crystal & symmetry & system & experiment & method & remark & result \\
\hline
wurtzite AlP & P63mc & +2% uniaxial strain along [11-20] & unstrained AlP (F-43m): static permittivity 9.8 (300 K) & PBEsol & - & static εr 11 \\
Pt5CoGeSi5 & Pm, No. 6 & - & - & PBE & - & D(E) averaged from about 0.4 eV below to about 0.4 eV above EF 0.174 states/eV per atom \\
ZrSnCaSrO6 & F-43m, No. 216 & - & - & PET-MAD-S 1.6 (machine-learned potential) & - & cell volume per atom 14 Å³/atom \\
CoTh2N3 & Immm, No. 71 & - & - & PBEsol & - & cell volume per atom 14 Å³/atom \\
EuAlF4Cl & Pmmn & - & - & PBE+U & - & magnetic moment per atom 1.0 μB/atom \\
AlY3N4 & P-43m, No. 215 & - & - & PBEsol & doubtful & average high-frequency dielectric constant 6.754; directionally averaged long-wavelength refractive index 2.599 \\
GaBNSb & P3m1, No. 156 & - & - & MACE-MPA-0 (machine-learned potential) & - & formation energy per atom 0.1 eV atom⁻¹ \\
Y2Si2O7 & P21/m & - & - & PBE & - & computed energy gap 5.5 eV \\
TaSiC2 & P63mc & - & - & LAK & - & D(E) averaged from about 0.2 eV below to about 0.2 eV above EF 0.302 states/eV per atom \\
Zn7CdS6Te2 & P3m1, No. 156 & - & - & PET-OMAD-S (machine-learned potential) & - & elastic tensor component C44 22.02 GPa \\
NiCu4 & R-3m & - & - & MEAM (force field) & - & modulus of rigidity (Hill average) 58.49 GPa; modulus of elasticity (Hill average) 155.4 GPa; elastic tensor component C11 253.5 GPa; elastic tensor component C12 110.6 GPa; elastic tensor component C13 89.02 GPa; elastic tensor component C33 271.6 GPa \\
gallium(III) arsenide (GaAs) & P6_3/mmc, No. 194 & - & GaAs (cubic, F-43m): bulk modulus 75 GPa & GFN1-xTB (tight binding) & - & bulk modulus B0 65 GPa \\
HgMg3S4 & Pm & at 4.5 GPa & - & PBEsol & without LO-TO splitting & top zone-centre optical mode 389 cm-1 \\
RuOsB4 & Pmm2, No. 25 & (001) biaxial strain, ε∥ = +2%, ε⊥ = 0 & - & PBEsol & - & average nearest-neighbour interatomic distance 1.966 Å; min. Ru–1NN distance 2.166 Å; maximum first-shell Ru–neighbour separation r_max 2.284 Å \\
Hg5S4Se & R3m, No. 160 & - & - & Stillinger-Weber (force field) & - & cell volume per atom 26 Å³/atom \\
AgY2O4 & I4/mmm, No. 139 & at p = 8 GPa & - & PBEsol & - & change in cell volume -4.999 % \\
Hf6CN5 & C2/m & - & - & PBE & - & D(E) averaged from about 0.4 eV below to about 0.4 eV above EF 0.267 states/eV per atom \\
trichromium silicide (Cr3Si) & Fm-3m, No. 225 & biaxial ε∥ = +1%, (110) plane & unstrained Cr3Si (A15, Pm-3n): density 6.52 g/cm³ (pycnometric) & PBEsol & - & mass density 6.693 g/cc; average nearest-neighbour interatomic distance 2.441 Å; min. Cr–1NN distance 2.440 Å; maximum first-shell Cr–neighbour separation r_max 2.474 Å; ε⊥ (normal to the (110) plane) -0.765 % \\
Ti2ZrHfO8 & Amm2, No. 38 & - & - & r2SCAN & - & computed energy gap 2.8 eV \\
B5P4Sb & Imm2, No. 44 & - & - & PBE & - & mass density 3.863 g/cc; average nearest-neighbour interatomic distance 1.987 Å; unit cell dimension a 3.311 Å; b-axis length 16.59 Å; lattice constant c 4.692 Å; mean distance between the boron site and the 4 closest atoms 2.035 Å \\
GeSi5 & P31m, No. 157 & - & - & PBE & - & computed energy gap 0.4 eV \\
W4Ti & C2/m, No. 12 & - & - & PBE & - & unit cell dimension a 13.04 Å; b-axis length 4.488 Å; lattice constant c 2.775 Å; mass density 16.17 g/cc; average nearest-neighbour interatomic distance 2.731 Å; β (conventional cell) 98.12 deg \\
AsSb3STe5 & R3m, No. 160 & - & - & MACE-MPA-0+D3(BJ) (machine-learned potential) & - & cell volume per atom 29 Å³/atom \\
TiZrSn2O6 & P4mm, No. 99 & at p = 8 GPa & - & MS2 & - & computed smallest valence-to-conduction band gap at the same k-point 2.199 eV \\